Simulation summary

Compound  System  Method  Remark  Result
densified amorphous SiO2  one triplet O2 molecule, at one cell's bottleneck, in a ring of 8 Si and 8 O atoms, centred 1.65 Å from the nearest atom of the undisturbed glass, closest contact O to O 2.43 Å  PBE0-D3(BJ) on r²SCAN+rVV10 geometries  not checked against measurements; the glass is a bond-switching model; the search can miss sites where the gas takes an electron or reacts  barrier to permeation (highest point of the easiest path through the glass, relative to the free gas) 1.46 eV; barrier to diffusion (highest point of the easiest path through the glass, relative to the lowest site) 1.57 eV
a-HfSiO₄  one H2O molecule, at one cell's bottleneck, centred 1.37 Å from the nearest atom of the undisturbed glass, closest contact H to O 1.70 Å  r²SCAN+rVV10  not checked against measurements; a learned potential made the glass; bonds of the glass change; for the intact gas, which may also react with the glass; the barrier is only a lower bound for its path  barrier to permeation (highest point of the easiest path through the glass, relative to the free gas) 0.32 eV; barrier to diffusion (highest point of the easiest path through the glass, relative to the lowest site) 1.59 eV; zero-point correction to the barrier to permeation 0.12 eV
amorphous organosilicate dielectric (SiCOH) averaging 0.33 methyl groups per silicon atom (simulated as Si₃₀C₁₀O₅₅H₃₀)  one He atom, at one cell's bottleneck, in a ring of 9 Si and 9 O atoms, centred 2.13 Å from the nearest atom of the undisturbed glass, closest contact He to H 2.21 Å  PBE0-D3(BJ) on r²SCAN+rVV10 geometries  not checked against measurements; the glass is a bond-switching model; the top is approximate, as no saddle converged  barrier to permeation (highest point of the easiest path through the glass, relative to the free gas) 0.06 eV; barrier to diffusion (highest point of the easiest path through the glass, relative to the lowest site) 0.11 eV
amorphous Si4O5N2  one He atom, at one cell's bottleneck, in a ring of 7 Si, 3 N and 4 O atoms, centred 2.21 Å from the nearest atom of the undisturbed glass, closest contact He to O 2.33 Å  r²SCAN+rVV10  not checked against measurements; a learned potential made the glass  barrier to permeation (highest point of the easiest path through the glass, relative to the free gas) 0.20 eV; barrier to diffusion (highest point of the easiest path through the glass, relative to the lowest site) 0.23 eV; zero-point correction to the barrier to permeation 0.04 eV
amorphous Al3O3N  one H2 molecule, at one cell's bottleneck, in a ring of 5 Al, 1 N and 4 O atoms, centred 1.87 Å from the nearest atom of the undisturbed glass, closest contact H to O 2.02 Å  PBE0-D3(BJ) on r²SCAN+rVV10 geometries  not checked against measurements; a learned potential made the glass; bonds of the glass change; for the intact gas, which may also react with the glass  barrier to permeation (highest point of the easiest path through the glass, relative to the free gas) 1.57 eV; barrier to diffusion (highest point of the easiest path through the glass, relative to the lowest site) 1.10 eV
a-Si:H with C_H = 10 at.% (simulation cell: H₁₂Si₁₀₈)  one N2 molecule, at one cell's bottleneck, in a ring of 16 Si atoms, centred 1.34 Å from the nearest atom of the undisturbed glass, closest contact N to H 2.07 Å  PBE0-D3(BJ) on r²SCAN+rVV10 geometries  not checked against measurements; a learned potential made the glass; for the intact gas, which may also react with the glass  barrier to permeation (highest point of the easiest path through the glass, relative to the free gas) 1.60 eV; barrier to diffusion (highest point of the easiest path through the glass, relative to the lowest site) 1.50 eV
C₉₆H₅₄ model of a-C:H at 36 at% H  one He atom, at one cell's bottleneck, centred 1.75 Å from the nearest atom of the undisturbed glass, closest contact He to H 1.84 Å  r²SCAN on r²SCAN+rVV10 geometries  not checked against measurements; the glass is a bond-switching model  barrier to permeation (highest point of the easiest path through the glass, relative to the free gas) 0.29 eV; barrier to diffusion (highest point of the easiest path through the glass, relative to the lowest site) 0.29 eV
non-crystalline SiBCN with 8 atom % H (represented by Si₂₈B₂₄N₅₄C₈H₁₀)  one NH3 molecule, at one cell's bottleneck, in a ring of 6 Si, 3 B, 2 C and 7 N atoms, centred 1.44 Å from the nearest atom of the undisturbed glass, closest contact N to H 1.99 Å  rev-vdW-DF2 on r²SCAN+rVV10 geometries  not checked against measurements; the glass is a bond-switching model; for the intact gas, which may also react with the glass  barrier to permeation (highest point of the easiest path through the glass, relative to the free gas) 0.71 eV
fluorosilicate glass (SiOF) with 7% F (modelled as Si36F8O68)  one Ar atom, at one cell's bottleneck, in a ring of 11 Si and 11 O atoms, centred 2.1 Å from the nearest atom of the undisturbed glass, closest contact Ar to O 2.78 Å  r²SCAN on r²SCAN+rVV10 geometries  not checked against measurements; the glass is a bond-switching model  barrier to permeation (highest point of the easiest path through the glass, relative to the free gas) 0.88 eV; barrier to diffusion (highest point of the easiest path through the glass, relative to the lowest site) 0.93 eV
amorphous Al2O3  one Ar atom, at one cell's bottleneck, in a ring of 6 Al and 6 O atoms, centred 1.42 Å from the nearest atom of the undisturbed glass, closest contact Ar to Al 2.45 Å  r²SCAN on r²SCAN+rVV10 geometries  not checked against measurements; a learned potential made the glass; bonds of the glass change  barrier to permeation (highest point of the easiest path through the glass, relative to the free gas) 4.83 eV
borophosphosilicate glass (BPSG) with 3 B and 2 P atoms per 14 Si atoms (Si₂₈B₆P₄O₇₅ cell)  one N2 molecule, at one cell's bottleneck, in a ring of 5 Si, 2 B and 7 O atoms, centred 1.97 Å from the nearest atom of the undisturbed glass, closest contact N to B 2.59 Å  rev-vdW-DF2 on r²SCAN+rVV10 geometries  not checked against measurements; the glass is a bond-switching model  barrier to permeation (highest point of the easiest path through the glass, relative to the free gas) 1.04 eV; barrier to diffusion (highest point of the easiest path through the glass, relative to the lowest site) 1.20 eV
p-OSG (SiCOH) with 2 CH3 per 3 Si (cell composition Si₂₇C₁₈O₄₅H₅₄)  one CO molecule, at one cell's bottleneck, centred 3.24 Å from the nearest atom of the undisturbed glass, closest contact C to H 2.95 Å  r²SCAN+rVV10  not checked against measurements; the glass is a bond-switching model; what the saddle joins is unconfirmed; a lower path may be missing; the top is approximate, as no saddle converged  barrier to permeation (highest point of the easiest path through the glass, relative to the free gas) -0.15 eV; barrier to diffusion (highest point of the easiest path through the glass, relative to the lowest site) 0.08 eV; zero-point correction to the barrier to permeation 0.01 eV